{"compound": "orthorhombic Pt2Fe5Ru", "space_group": "Cmmm, #65", "method": "MACE-MPA-0 (machine-learned potential)", "VRH shear modulus G [GPa]": 71.13, "Hill Young's modulus E_H [GPa]": 189.5}
{"compound": "In3Ga4Sb7", "space_group": "R3m", "method": "PET-OMAD-S (machine-learned potential)", "VRH shear modulus G [GPa]": 22.38, "Hill Young's modulus E_H [GPa]": 57.36, "c11 [GPa]": 77.01, "c12 [GPa]": 27.83, "c13 [GPa]": 24.60, "c33 [GPa]": 85.84}